Simulation summary

Calculations on a Cu-on-Zn substitution in wurtzite ZnO (P6_3mc, hexagonal) (charge 0, spin 1/2, about Cs symmetry, nucleus: Zn with 4 O at 1.97 to 1.98 Å, 3.22 Å from the atom with the most spin, mean of 2 alike) with r²SCAN on HSE06 geometries (remark: its structure isn't quite that of the measured centre) yield a quadrupole coupling eQVzz/h of ⁶⁷Zn of 2.06 MHz and a net spin on the atom (in its Voronoi cell) of 0.004 electrons.